Computed values

According to transition-state theory on optB88-vdW//r2SCAN+rVV10 (no better than guessing on published processes), the initial uptake of methoxo(methyl)bis(methylcyclopentadienyl)hafnium after the inhibitor acetylacetone (enol) (100 Pa; a layer with a one-molecule gap in each cell wherever it stays) on bare Cu(111) versus amorphous SiO2 with 4.1 OH per nm² (precursor at 10 Pa) (remark: r2SCAN+rVV10 missed its lab check on sticking probabilities; first steps on ideal surfaces, not a film's selectivity; one patch of a glass that a learned potential made; the limits are for a further step that takes 1 s or no time; the reference surface relaxed to a lower form; the slab has a lower form; this approach missed its lab check on selectivity; uptake on Cu(111) is rough) has a lower limit of log_10[R_uptake(Cu(111))/R_uptake(SiO2)] at 150 °C of -10.3, a lower limit of log_10[R_uptake(Cu(111))/R_uptake(SiO2)] at 250 °C of -9.7, a lower limit of log_10[R_uptake(Cu(111))/R_uptake(SiO2)] at 350 °C of -9.2, a maximum log10 ratio of uptake rates, Cu(111) over SiO2, at 150 °C (upper bound) of -2.1, a maximum log10 ratio of uptake rates, Cu(111) over SiO2, at 250 °C (upper bound) of -3.1 and a maximum log10 ratio of uptake rates, Cu(111) over SiO2, at 350 °C (upper bound) of -3.6.